We ran r2SCAN+rVV10 on an m-HfO₂ (001) slab in vacuum (P21/c, 6 cation layers) (at +1.5% biaxial strain, bare) (remark: the same calculation in HSE06 missed its lab check; the k-mesh can miss a band edge) and found that its ionisation energy (from the bulk band edge, mean of both faces) is 7.67 eV. We ran r2SCAN+rVV10 on a slab model of the orthorhombic Pca21 ZrO₂ (111) surface (free-standing, 4 cation layers) (polar axis c, with 4 H2O taken up on each face and 1 × (H⁺ taken off on the positive face and H⁺ added on the negative face) per 46 Å² cell) (remark: the same calculation in HSE06 missed its lab check; some molecules are loosely bound and turn easily; sensitive to the arrangement of H; the k-mesh can miss a band edge) and found that its ionisation energy (from the bulk band edge, polarization's positive face) is 6.28 eV and its ionisation energy (from the bulk band edge, polarization's negative face) is 5.48 eV. We ran one-shot HSE06 on r2SCAN+rVV10 orbitals and geometries on an antipolar Pbca Hf₀.₅Zr₀.₅O₂ (001) slab in vacuum (6 cation layers) (indexed on a 10.0 × 5.2 × 5.1 Å cell, Hf and Zr in alternate planes, at -3% biaxial strain, bare) (remark: not checked against measurements; the k-mesh can miss a band edge) and found that its ionisation energy (mean of both faces) is 7.65 eV, its electron affinity (mean of both faces) is 2.71 eV and its calculated band gap (counting any surface states) is 4.9 eV.